Computed values

According to r2SCAN+rVV10, one H2 molecule in carbon-doped oxide (SiCOH) with one CH3 for every three Si (amorphous Si30C10O55H30 model) (at one cell's bottleneck, in a ring of 11 Si and 11 O atoms, centred 1.76 Å from the nearest atom of the undisturbed glass, closest contact H to H 2.01 Å, at the transition state) (remark: the glass is a bond-switching model) has a sum of the net Bader charges of the molecule's atoms of -0.01 e, an internuclear distance of the molecule's bond of 0.739 angstrom, a maximum displacement d_max of any glass atom of 0.41 angstrom and a glass strain energy of 0.13 eV.
According to r2SCAN+rVV10, the etch step Cl2(g) → 2 Cl (each on 3 Co) (Cl2 breaking its Cl-Cl bond) on bare Co(0001) (0.84 nm² cell) has a ΔZPE of reaction (separated reactants → product) of 0.03 eV.
According to HSE06 ΔSCF on r2SCAN geometries, a fluorine–fluorine defect pair (F_{O}–F_{O}) in orthorhombic Si2N2O [#36] (charge 0, atom: Si with 1 F at 1.75 Å, 3 N at 1.78 to 1.99 Å and 1 Si at 2.45 Å, 1.2 Å from the defect) (remark: such values missed their lab check; the frozen core may make Si's shifts 10 to 20% too large) has a Si 2p XPS chemical shift relative to the defect-free host of -0.48 eV.
At the DFT-LDA level, polar orthorhombic Hf0.5Zr0.5O2 (space group 29) with a cation-site Ti fraction of 6.25% ((001)-oriented film at -3% epitaxial strain, biaxial, one Hf15Zr15Ti2O64 special quasirandom structure, uniform switching through the t-phase) (remark: not checked against measurements) shows a barrier height for polarization switching of 63.6 meV per formula unit, an energy of the switched state referenced to the as-built state, dopants staying on the same sites of 2.7 meV per formula unit and a c-axis spontaneous polarization, half the polarization change on switching of 66.5 μC/cm².
According to r2SCAN-D4//ωB97X-D3(BJ), the gas-phase ion-pair formation e⁻ + Ru(allyl)2(CO) → Ru(allyl)(CO)⁺ + allyl⁻ + e⁻ (remark: not checked against measurements) has a thermochemical threshold at 0 K of 9.51 eV.
At the ωB97M-V//ωB97X-D3(BJ) level, gaseous AlMe3(PH3) (name: trimethyl(phosphine)aluminium) (remark: not checked against measurements; the ion is at best metastable) shows a VDE (anion) of 1.09 eV.
According to rev-vdW-DF2, SiF2 on MnP-type RhSi(011), Si-terminated, in the b < a < c axis setting (remark: this method missed its lab check) has an adsorption energy ΔE_ads (exothermic negative) of -2.48 eV and a formation energy referenced to gas-phase HF, SiH4 and H2 of -3.58 eV.
At the transition-state theory on optB88-vdW//r2SCAN+rVV10 level, the reaction MoO2(acac)2 → C10H13MoO6* + H* (by C-H scission; MoO2(acac)2 = bis(acetylacetonato)dioxomolybdenum) at a full inhibitor layer of butanethiol (bound by BuSH → C4H9S* + ½ H2; 5.9 per nm²), less one molecule per cell, on bare Mo(110) slab (10 Pa gas pressure, 1.54 nm² cell) (remark: not checked against measurements; an unconfirmed saddle; with estimated vibrations) shows an Arrhenius activation energy Ea with the adsorbed state as initial state, T = 250 °C of 1.39 eV, a log10 of the forward rate constant from the adsorbed state (s⁻¹) at 250 °C of -3.9 and a log10 of the reactive uptake coefficient at 250 °C of -14.0.